Computed values

RPBE against the same structure relaxed again gives TiRhAs (space group Pnma) (compare: structure) a ΔE (RPBE) relative to the lower-lying structure in the trial report of 15 meV/atom.